Simulation summary

SrMnNiAs2 (I-4m2), (100) surface, 4.0 Å film by LDA (remark: doubtful: it includes the strain energy of another functional's geometry) -> γ_surf 1.16 J m⁻²
ZrAgAl (P31m), neutral Zr-on-Al antisite, 27-atom cell, from the pure elements by PBEsol -> formation energy E_f 2.02 eV
TiMoSi (Pnma), (001) surface, 12.0 Å film by r2SCAN -> D(E) averaged from about 0.2 eV below to about 0.2 eV above EF 0.624 states/eV per atom
CuAlTe2 (I-42d), W substituting for Cu, 1 in 8 by r2SCAN -> cell spin magnetic moment 1 Bohr magnetons, largest local magnetic moment (spin contribution) 0.466 Bohr magnetons
TiNbSi2As2 (P4mm), vanadium substitutional on Ti, 1 in every 4 substituted by PBEsol -> substitutional energy 0.72 eV
Ca4Al6O13 (I-43m), Y substituting for Ca, 1 in 8 by r2SCAN -> calculated largest energy gap near the Fermi level 4.228 eV, calculated electronic gap between occupied and empty levels 0.000 eV
yttrium palladium silicide (Y2Pd5Si2) (P4/mmm), As substitutional on Si, 1 in every 8 substituted by HSE06 -> D(E) averaged from about 0.4 eV below to about 0.4 eV above EF 0.244 states/eV per atom
PtZnIn (F-43m), (110) surface, 4.3 Å film by TM -> calculated band-gap energy 0.00 eV
niobium platinum sulfide (NbPtS4) (P-3m1), Br substitutional on S (next to 3 Nb), 1 in every 16 substituted by OFR2 -> D(E) averaged from about 0.4 eV below to about 0.4 eV above EF 0.325 states/eV per atom
Y-Ir compound Y5Ir3 (P63/mcm), Ni substitutional on Ir, 1 in every 12 substituted by r2SCAN -> D(E) averaged from about 0.4 eV below to about 0.4 eV above EF 0.700 states/eV per atom
Ba5Ga2Bi5 (C2/m), (110) surface, 13.4 Å film by r2SCAN -> D(E) averaged from about 0.2 eV below to about 0.2 eV above EF 0.367 states/eV per atom
titanium vanadium silicide (TiV2Si6) (C222) by r2SCAN -> D(E) averaged from about 0.2 eV below to about 0.2 eV above EF 0.312 states/eV per atom
Mn-Pd-Ga compound MnPdGa2 (P4/mmm), (110) face, 3.9-Å-thick slab by HSE12s (remark: doubtful: it includes the strain energy of another functional's geometry) -> γ_surf 0.71 J m⁻²
LaAl3O6 (C2/c), Y substituting for La, 1 in 4 by HSE06 -> substitutional energy 0.06 eV
tricopper silicide(111) (Pm-3m), 8.3-Å-thick slab by r2SCAN -> calculated band-gap energy 0.00 eV
YScCSe(11-20) (R3m), 8.9-Å-thick slab by EV93 -> electron affinity χ 2.75 eV
Mg-Ti-Pt compound MgTiPt6 (P4/mmm), neutral Pt-on-Mg antisite defect, 32-atom supercell, elemental reference states by HSE06 (remark: doubtful: it includes the strain energy of another functional's geometry) -> formation energy E_f 3.17 eV
copper cobalt selenide (Cu3CoSe4) (P-43m) by PBEsol -> unit cell dimension a 5.441 angstrom, ρ_calc 5.829 g/cm^3, mean NN distance 2.346 angstrom, average distance from Cu to its 4 nearest neighbors 2.352 angstrom
Au-Ag-Sn compound Au6AgSn8 (R-3), (11-20) face, 8.1-Å-thick slab by r2SCAN+SOC -> calculated band-gap energy 0.00 eV
lanthanum yttrium zirconium oxide (La2Y2Zr3O12) (R-3), Sc substitutional on La, 1 in every 4 substituted by SCAN+rVV10 (remark: doubtful: it includes the strain energy of another functional's geometry) -> substitutional energy 0.52 eV
Nb-Pt-Cu-Ni compound NbPtCu2Ni2 (Imm2) by LDA (remark: doubtful: it includes the strain energy of another functional's geometry) -> formation energy from the elements -0.27 eV/atom
tin germanide (Sn3Ge2) (Cm), As substitutional on Ge (next to 3 Ge and 1 Sn), 1 in every 12 substituted by HSEsol -> D(E) averaged from about 0.4 eV below to about 0.4 eV above EF 0.090 states/eV per atom
MgHg3SeTe3 (R3m) by HISS -> calculated smallest direct gap 0.420 eV
YHBrI (P-3m1), atomically thin sheet, N = 2 layers by LDA -> hole effective mass (harmonic mean over directions) 1.028 mₑ